Calculated properties

Fe3PdNi6 in P2_1/m by PBEsol (remark: without LO-TO splitting) -> highest Γ-point phonon frequency 289 cm-1
RuCo3 in P-6m2 by PBEsol+DMFT -> maximum long-time d-shell magnetic moment in the paramagnetic phase 0.739 Bohr magnetons, largest instantaneous d-shell magnetic moment 1.620 Bohr magnetons, quasiparticle mass enhancement 1.926